DFT results

| crystal | case | method | remark | EB(Ti 2p3/2) (EF = 0, calibrated to one experimental line) [eV] |
|---|---|---|---|---|
| clean (100)-oriented TiN surface | surface Ti atom (bonded to 5 N, and to Cl of the adsorbate; 0.1 Å above the adsorbate-free surface's top heavy atom; one of 2 alike) beside the adsorbed product of the step MoO2Cl* → MoO2* + Cl* (earlier: MoO2Cl2 dissociates at its bond to Cl), surface coverage 0.86 nm⁻² | PBEsol ΔSCF on r2SCAN+rVV10 geometries | its lab check passed, but had no case like this; its calibration, in a metal, may not carry over; the product may have lower forms | 455.28 |